Computed values

amorphous indium-gallium oxide (2:1 In:Ga), O atom (neighbours Ga at 1.83 Å (which has 4 O), In at 2.14 Å (7 O), In at 2.33 Å (5 O); H at 2.24 Å; 2.24 Å from the defect) at an O vacancy holding one H (charge -1; as H on metal; the missing O was bonded to 2 In and 1 Ga; nearest metals Ga at 1.6 Å, In at 1.9 Å, In at 2.4 Å, In at 3.1 Å and Ga at 3.1 Å) by HSE06 on r2SCAN geometries (remark: such values missed their lab check; a learned potential made the glass; metals trap two of the electrons, and in HSE06 such forms are almost never as stable as charge +1) -> ¹⁷O C_Q 3.30 MHz, electric field gradient asymmetry parameter 0.83
amorphous Ga-Zn oxide (Ga:Zn = 1:1), O atom (bonded to 1 Ga and 2 Zn; 3.52 Å from the defect) at an O vacancy (charge +2; the missing O was bonded to 1 Ga and 3 Zn; nearest metals Ga at 2.1 Å, Zn at 2.2 Å, Zn at 2.3 Å, Zn at 2.4 Å and Zn at 3.7 Å) by HSE06 on r2SCAN geometries (remark: such values missed their lab check; a learned potential made the glass) -> ¹⁷O C_Q 5.70 MHz